First-principles data

Calculations on Y(SH)$_2$Cl (P2$_1$/m) with r²SCAN+rVV10 yield a formation energy of -1.36 eV/atom. With r2SCAN, we obtain for the (1 0 3) surface of calcium bismuth fluoride Ca$_2$BiF$_2$ (I4/mmm) an adsorption energy of whole H2 in r2SCAN of -0.08 eV. With r²SCAN+rVV10, we obtain for ScAgPo$_2$ (P$\bar{3}$m1) a density of 8.40 g/cm³, an energy above competing phases of 34 meV/atom and a cohesive energy of 3.72 eV/atom. Calculations on double perovskite Sr2MgUO6 with HSE06 yield a computed band gap of 4.05 eV.